Computed values

DFT-r2SCAN run on ordered ZnSe0.6S0.2Te0.2 (space group Cm, #8), (001) in-plane biaxial strain of -1% (remark: without LO-TO splitting) finished: highest optical phonon frequency at Γ = 310 1/cm
HISS run on ScGe (space group Cmcm, #63), [001]–[100] shear strain: +4.5% (remark: without LO-TO splitting) finished: highest optical phonon frequency at Γ = 300 1/cm
SevenNet-l3i5 (machine-learned potential) run on TiIrNiZn (space group I-4m2, #119) (remark: without LO-TO splitting) finished: highest optical phonon frequency at Γ = 193 1/cm
MACE-MPA-0 (machine-learned potential) run on In3AlPAs3 (space group R3m), -3% uniaxial strain along [1-100] (remark: without LO-TO splitting) finished: highest optical phonon frequency at Γ = 334 1/cm
DFT-PBEsol run on Ir2ZnGe (space group Fm-3m) (remark: without LO-TO splitting) finished: highest optical phonon frequency at Γ = 216 1/cm
HISS run on ordered Cd0.6Zn0.4S0.2Te0.8 (space group Cm, #8) (remark: without LO-TO splitting) finished: highest optical phonon frequency at Γ = 291 1/cm
DFT-PBEsol run on Ti3Mo3PtAl (space group R3, #146) (remark: without LO-TO splitting) finished: highest optical phonon frequency at Γ = 335 1/cm
DFT-PBEsol run on Li2PtSb (space group F-43m) (remark: without LO-TO splitting) finished: highest optical phonon frequency at Γ = 372 1/cm
DFT-PBEsol run on MoAl5 (space group P-62m) (remark: without LO-TO splitting) finished: highest optical phonon frequency at Γ = 356 1/cm
PET-OMat-S (machine-learned potential) run on B19 TiAu (space group Pmma, #51), -3% (100) biaxial strain, out-of-plane dimension fixed (remark: without LO-TO splitting) finished: highest optical phonon frequency at Γ = 234 1/cm
DFT-HSE06 run on Cs2GeClBr5 (space group I4mm, #107) (remark: without LO-TO splitting) finished: highest optical phonon frequency at Γ = 283 1/cm
DFT-PBEsol run on Si7C (space group I-42m) (remark: without LO-TO splitting) finished: highest optical phonon frequency at Γ = 696 1/cm
DFT-r2SCAN run on ordered PbZnS0.5TeSe0.5 (space group Pm, #6) (remark: without LO-TO splitting) finished: highest optical phonon frequency at Γ = 270 1/cm
DFT-r2SCAN run on Ga4NSb3 (space group Pmm2, #25) (remark: without LO-TO splitting) finished: highest optical phonon frequency at Γ = 541 1/cm
DFT-r2SCAN run on RbLaIn2Cl6 (space group R3, #146), (10-10) in-plane biaxial strain of -0.8% (remark: without LO-TO splitting) finished: highest optical phonon frequency at Γ = 243 1/cm
DFT-PBEsol run on Mg2Zn4TeSSe4 (space group C2/m, #12) (remark: without LO-TO splitting) finished: highest optical phonon frequency at Γ = 315 1/cm